DFT results

Q: What does r2SCAN0 give for Cs1 F6 P1 (space group P6_3/mmc)?
A: The average volume per atom is 16.8 Å³ per atom.

Q: What does r2SCAN+rVV10 give for TlVBr3 (space group P63/mmc)?
A: The net spin moment is 0.00 μB/atom.

Task: estimate the PBEsol+DMFT at 600 K result for Li1 Mn1 S2 (space group C2/m) (kelvin: 600).
Answer: proportion of states on the magnetic ions at that gap's poorer edge 38 %

Task: estimate the r²SCAN result for S7 Si2 Zn3 (space group P1).
Answer: average volume per atom 20.6 Å³ per atom

Q: What does r2SCAN+D3 give for Bi1 Sb1 Se2 Te1 (space group R3m)?
A: The crystallographic density D_x is 6.84 g cm⁻³ and the E_compound − E_competing phases is -4 meV/atom.

When GdCl3 (P63/m) is measured, the saturation magnetisation is 0.845 T (maximum (low-temperature limit) value).
Q: What does PBE give for hexagonal GdCl3?
A: The site magnetic moment (max.) is 6.92 μB, the net magnetization is 0.00 T and the E(lowest non-FM order) − E(FM) is -1 meV per magnetic atom.

Q: What does r2SCAN+rVV10 with independent particles and HSE06's gap give for O2 Pb1 Sn1 (space group Pmma) (gap: HSE06, wavelength: 808, thickness: 500)?
A: The difference in optical absorption threshold between polarizations is 1.68 eV, the absorption coefficient at 808 nm is 1.12 per μm, the photovoltaic efficiency limit for an absorber thickness of 500 nm is 19.3 % and the high-frequency dielectric constant ε_∞ in the independent-particle approximation is 6.62.

Q: What does HSE06 give for Au1 Cs2 K1 O2 (space group P4_2/mnm)?
A: The calculated E_g^dir is 2.82 eV.

Q: What does r2SCAN+U give for Cl2 Mn1 (space group P4_2/mnm) (element: Cl)?
A: The principal EFG component V_zz at Cl is -9.82 10²¹ V/m², the Cl quadrupolar asymmetry parameter η_Q is 0.39, the ³⁵Cl quadrupolar coupling constant C_Q is 19.40 MHz and the ³⁵Cl NQR frequency is 9.95 MHz.

Q: What does r2SCAN+rVV10 give for Si5As3H (space group C2/m)?
A: The crystallographic density D_x is 3.21 g cm⁻³, the E_compound − E_competing phases is 24 meV/atom and the cohesive energy E_c is 4.01 eV/atom.

Task: estimate the HSE06+D3 result for Mo1 Se2 (space group P6_3/mmc).
Answer: net spin moment 0.00 μB/atom

Q: What does r2SCAN+rVV10 give for LiAuI4 (space group P-1)?
A: The heat of formation is -0.49 eV/atom.

Q: What does r²SCAN give for Cd2 La1 (space group P6/mmm) (remark: the magnetic order is undecided)?
A: The site magnetic moment (max.) is 0.12 μB, the net magnetization is 0.00 T, the modulus of the electron spin polarization P(E_F) is 0.0 % and the E(lowest non-FM order) − E(FM) is -3 meV per magnetic atom.

Task: estimate the PBE result for NpZn2 (space group P6/mmm).
Answer: heat of formation -0.04 eV/atom

Task: estimate the r²SCAN result for Ag1 Lu1 Sn1 (space group F-43m).
Answer: heat of formation -0.52 eV/atom

Task: estimate the RPBE result for Fe2 Li4 O9 Ti2 (space group Cmmm) (compare: mixture).
Answer: bandgap computed using the RPBE functional 0.95 eV

Q: What does r2SCAN+rVV10 give for Cl2 Mo2 O11 W2 (space group C2)?
A: The heat of formation is -2.04 eV/atom.

Task: estimate the HSE06 result for Ag1 Al3 S5 (space group P1).
Answer: calculated E_g^dir 3.94 eV

Q: What does PBE give for Ag3 Cs7 Sn4 (space group P-43m)?
A: The net spin moment is 0.00 μB/atom.

Task: estimate the r²SCAN result for K1 Na1 O2 (space group I4_122).
Answer: net spin moment 0.00 μB/atom

Q: What does HSEsol give for As2 Be1 K2 (space group C2/c)?
A: The net spin moment is 0.00 μB/atom.

Experiment gives K1 O2 Sc1 (α-NaFeO2 type, R-3m) a density of 3.46 g/cm³ (powder).
Q: What does r²SCAN give for K1 O2 Sc1 (space group I-42d)?
A: The crystallographic density D_x is 2.73 g cm⁻³, the E_compound − E_competing phases is 100 meV/atom and the cohesive energy E_c is 5.56 eV/atom.

Task: estimate the r²SCAN result for Ba2 O6 Sr1 W1 (space group Fm-3m).
Answer: heat of formation -2.97 eV/atom

Q: What does r2SCAN+U give for Cr1 O5 Sr1 V1 (space group C2/c)?
A: The average volume per atom is 12.9 Å³ per atom.

Q: What does r²SCAN give for Bi1 Cs1 Li2 (space group R-3m)?
A: The heat of formation is -0.62 eV/atom.

Task: estimate the r²SCAN result for Cd1 Mn2 P2 (space group P-3m1).
Answer: crystallographic density D_x 5.17 g cm⁻³ and cohesive energy E_c 3.23 eV/atom

Q: What does PBE give for Ba2 Bi1 O6 Y1 (space group R-3)?
A: The crystallographic density D_x is 6.83 g cm⁻³, the E_compound − E_competing phases is -77 meV/atom and the cohesive energy E_c is 5.34 eV/atom.

Q: What does r2SCAN+rVV10 give for Cs1 Se6 Ta1 (space group C2)?
A: The net spin moment is 0.00 μB/atom.

Q: What does HSE06 give for anticotunnite Na2S?
A: The calculated E_g^dir is 3.28 eV.

Task: estimate the r2SCAN+U result for Co1 F6 Pb1 (space group C2/m).
Answer: site magnetic moment (max.) 2.63 μB, net magnetization 0.00 T and E(lowest non-FM order) − E(FM) -7.8 meV per magnetic atom

Task: estimate the r2SCAN+U result for O4 V1 Zr1 (space group Cmmm).
Answer: average volume per atom 11.3 Å³ per atom

Task: estimate the r²SCAN result for η-AuSn4 (space group Ccce).
Answer: net spin moment 0.00 μB/atom